Calculated properties

Q: What does r2SCAN with HSE06 band edges give for fluorine substituting for sulfur (FS) in Li4P2S6 [P-3m1, no. 164] (Wyckoff position 6i (0.44, 0.56, 0.75)) (remark: further charges may be stable)?
A: The E(+1/-1) - E_VBM is 1.61 eV and the E_CBM - E(+1/-1) is 2.11 eV.

Task: estimate the DFT-HSE06 result for Ta on Hf's site next to a vacancy of Zr in HfZrO4 [Pc] (an ordered alloy) (remark: Ta_Hf–v_Zr can rearrange into a lower defect).
Answer: E(-1/-3) - E_VBM 1.80 eV, E_CBM - E(-1/-3) 3.78 eV, E(-3/-4) - E_VBM 5.27 eV and E_CBM - E(-3/-4) 0.32 eV

Task: estimate the DFT-HSE06 result for the vacancy–hydrogen complex (V_Zn–H_i) in InGaZnO4 [P2/m, no. 10] (chemically ordered alloy) (remark: the host may rearrange around v_Zn–H_i(+1)).
Answer: E(+1/-1) - E_VBM 0.85 eV and E_CBM - E(+1/-1) 2.14 eV

Task: estimate the PBE0 result for the boron–vacancy complex (BAl–VAl) in wurtzite AlN (remark: B_Al–v_Al(+3) can rearrange into a lower defect; the host may rearrange around B_Al–v_Al(+3); B_Al–v_Al can rearrange into a lower defect).
Answer: E(+3/+1) - E_VBM 0.61 eV

Task: estimate the DD-RSH-CAM result for an oxygen monovacancy (VO) in calcium titanate-type MgAl2O4 (Wyckoff position 8f (0, 0.27, 0.61)) (remark: further charges may be stable).
Answer: E(+2/+1) - E_VBM 4.87 eV, E_CBM - E(+2/+1) 4.23 eV, E(+1/0) - E_VBM 5.27 eV and E_CBM - E(+1/0) 3.82 eV

Q: What does DD-RSH-CAM give for S vacancy in Ag2GaAlS4 [I-4]?
A: The E(+2/0) - E_VBM is 1.37 eV, the E_CBM - E(+2/0) is 1.96 eV, the E(0/-1) - E_VBM is 2.67 eV, the E_CBM - E(0/-1) is 0.66 eV, the E(-1/-2) - E_VBM is 3.23 eV and the E_CBM - E(-1/-2) is 0.10 eV.

Task: estimate the r2SCAN with HSE06 band edges result for tin substituting for bismuth (SnBi) in SrBi6O4(PO4)4 [P-1, no. 2] (Wyckoff position 2i (0.19, 0.7, 0.67)) (remark: further charges may be stable).
Answer: E(+1/-1) - E_VBM 2.36 eV and E_CBM - E(+1/-1) 2.57 eV

Q: What does DFT-HSE06 give for bromine substituting for selenium (BrSe) in BiRuSe [P2_1/c, no. 14] (remark: further charges may be stable)?
A: The E(+1/0) - E_VBM is 0.94 eV and the E_CBM - E(+1/0) is 0.00 eV.

Task: estimate the DFT-HSE06 result for the calcium–lithium complex (CaGa–LiGa) in wurtzite GaN (remark: the host may rearrange around Ca_Ga–Li_Ga(+1); the host may rearrange around Ca_Ga–Li_Ga(0)).
Answer: E(+1/0) - E_VBM 0.10 eV and E_CBM - E(+1/0) 3.10 eV

Task: estimate the DFT-r2SCAN result for the tin–tantalum complex (SnHf–TaHf) in monoclinic HfO2 [P2_1/c, no. 14] (remark: some electrons of Sn_Hf–Ta_Hf(-2) may be the host's own).
Answer: E(-1/-2) - E_VBM 4.28 eV

Task: estimate the r2SCAN with HSE06 band edges result for a gallium-on-copper antisite defect (GaCu) in Cu2Ga2Se3S [C2, no. 5] (remark: further charges may be stable).
Answer: E(+2/0) - E_VBM 1.16 eV and E_CBM - E(+2/0) 0.38 eV

Task: estimate the DFT-HSE06 result for aluminum substituting for magnesium (AlMg) in MgCrO4 [Cmcm, no. 63] (remark: further charges may be stable).
Answer: E(+1/0) - E_VBM 2.78 eV and E_CBM - E(+1/0) 1.01 eV

Q: What does r2SCAN+rVV10 with HSE06 band edges give for La on In's site in LaInGeS4 [P21] (remark: further charges may be stable)?
A: The E(+2/0) - E_VBM is 1.14 eV and the E_CBM - E(+2/0) is 1.03 eV.

Q: What does DFT-HSE06 give for the fluorine–nitrogen complex (F_C–N_i) in 4H-SiC [P6_3mc, no. 186] (remark: F_C–N_i(+2) can rearrange into a lower defect; F_C–N_i can rearrange into a lower defect)?
A: The E(+2/+1) - E_VBM is 0.13 eV and the E_CBM - E(+2/+1) is 3.01 eV.

Task: estimate the r2SCAN+rVV10 with HSE06 band edges result for a mercury-on-sulfur antisite defect (HgS) in MgHg3S4 [P-43m, no. 215].
Answer: E(+2/+1) - E_VBM 1.34 eV, E_CBM - E(+2/+1) 0.02 eV, E(+1/0) - E_VBM 1.36 eV and E_CBM - E(+1/0) 0.01 eV

Q: What does r2SCAN with HSE06 band edges give for a silicon-on-aluminum antisite defect (SiAl) in spodumene (LiAlSi2O6)?
A: The E(+1/-1) - E_VBM is 6.17 eV and the E_CBM - E(+1/-1) is 1.37 eV.